{"formula": "GaAs (gallium arsenide)", "case": "S_As-V_Ga associate, charge -1, spin 1/2, about Cs symmetry, nucleus: As with 4 Ga at 2.45 to 2.47 Å, 4.17 Å from the atom with the most spin, mean of 2 alike", "xc": "HSE06 hybrid DFT", "remark": "rough, as it's sensitive to the k-mesh", "⁷⁵As NQCC [MHz]": 9.84, "EFG asymmetry parameter η": 0.07}